Computed values

a Ga vacancy near the interface of amorphous Al2O3 on amorphous InGaZnO4, 2.2 Å into the amorphous InGaZnO4 from interface 1 / TASK (remark: one site in one model; shallow levels aren't counted; includes a wider rearrangement of the stack) / energetically favored charge state with the Fermi level at the top of the valence band of amorphous InGaZnO4: 1 e / equilibrium defect charge in the n-type limit, EF = EC of amorphous InGaZnO4: -3 e